DFT results

According to LAK with a full core hole on r2SCAN geometries, an O atom (of a hydroxyl; neighbours Ga at 1.86 Å (which has 5 O), In at 2.28 Å (5 O); H at 0.973 Å; 0.97 Å from the defect) at interstitial H (charge +1; as a hydroxyl; nearest metals Ga at 2.5 Å, In at 2.9 Å, In at 2.9 Å, Ga at 3.0 Å and Ga at 3.2 Å) in amorphous ternary oxide containing indium and gallium in a mole ratio of 1 to 2 (1 eV broadening, energy scale calibrated to ZnO's measured peak) (remark: such values missed their lab check; a learned potential made the glass; the structure isn't a minimum in HSE06) has an O K-edge absorption onset at a cross section of 0.25 Mb of 533.81 eV, an E_centroid (O K-edge XAS, 528–548 eV) of 539.18 eV, an O K-edge NEXAFS peak position (1st of 2) of 536.6 eV and a photon energy of O K-edge absorption peak 2 of 2 of 540.2 eV.

At the DFT (PBEsol) level, random substitution of aluminum by silicon in IrAl (Pm-3m, #221) (11.8 per 100 lattice sites, or 24% of the Al sites) (remark: a cell changed shape, which a film might not allow) shows a typical nearest-neighbor distance d(Si–Si) of 3.02 Å, a typical nearest-neighbor distance from Si to Al of 2.86 Å, a typical nearest-neighbor distance from Si to Ir of 2.48 Å, a typical nearest-neighbor distance d(Al–Al) of 2.81 Å, a typical nearest-neighbor distance from Al to Ir of 2.57 Å and a typical nearest-neighbor distance d(Ir–Ir) of 2.84 Å.

At the HSE06 hybrid DFT level, a Mg interstitial (Mg_i) in C (Fd-3m, #227) (charge -2) (remark: from a small supercell, whose images affect the defect strongly) shows a d(Mg–C) to the closest C atom of 1.80 Å, a bond-stretching force constant k between Mg and its nearest C neighbor of 25.4 eV/Å², a distance between Mg and its 2nd closest neighboring C atom of 1.82 Å, a radial Mg–C force constant kr (2nd closest neighbouring C atom) of 24.9 eV/Å², a Mg–C distance (3rd nearest C atom) of 1.85 Å and a k_stretch(Mg–C) for the 3rd nearest C of 21.9 eV/Å².

According to rev-vdW-DF2, the reaction HCOOH* → CHOH* + O* on Ir(111) precovered with 7.8 CO per nm² (1.03 nm² cell) (remark: this method missed its lab check on clean surfaces' barriers; the barrier may be too high, as the path starts above the reactants' lowest state; the layer rearranges into a higher form than its reference, and a lower one may exist) has an intrinsic activation energy of the surface step, from the adsorbed reactant of 1.48 eV, a transition-state energy referenced to the vapor-phase reactant of 0.97 eV and a TS energy shift, covered minus clean surface, gas-referenced of 0.81 eV.